Computed values

## a-Si3N4 with 4.3 NH2/nm² and 4.3 NH/nm², reaction N-H* + Ru(EtCp)2 → N-Ru(EtCp)* + EtCpH (Ru(EtCp)2 = bis(ethylcyclopentadienyl)ruthenium) at a full inhibitor layer of acetic acid (bound by AcOH + NH2* → C2H3O2* + NH3; 4.3 per nm²), less one molecule per cell,, 1.16 nm² supercell, gas pressure 10 Pa
transition-state theory on rev-vdW-DF2//r2SCAN+rVV10 results
remark: not checked against measurements; its edge-sharing tetrahedra may be unusually reactive; one patch of a glass that a learned potential made; the separated products may be too high; the slab has a lower form; with estimated vibrations
activation energy from the local Arrhenius slope for gaseous product desorption at 250 °C: 1.05 eV
base-10 logarithm of the product desorption rate constant in s⁻¹ at 250 °C: 8.3

## OH-terminated amorphous SiO2 (4.1 OH nm⁻²), reaction [C4H9O3P]H* + Hf(MeCp)2Me(OMe) → [C4H9O3P]Hf(MeCp)2(OMe)* + CH4 (Hf(MeCp)2Me(OMe) = methoxo(methyl)bis(methylcyclopentadienyl)hafnium) at a full inhibitor layer of butylphosphonic acid (bound by BuPO3H2 + OH* → PC4H10O3* + H2O; 3.4 per nm²), 1.45 nm² supercell, gas pressure 10 Pa
transition-state theory on HSE06-D3(BJ)//r2SCAN+rVV10 results
remark: not checked against measurements; a spectator ligand has slipped on or left its metal; one patch of a glass that a learned potential made; the separated products may be too high; the slab has a lower form; with estimated vibrations
activation energy from the local Arrhenius slope for gaseous product desorption at 250 °C: 0.81 eV
base-10 logarithm of the product desorption rate constant in s⁻¹ at 250 °C: 6.8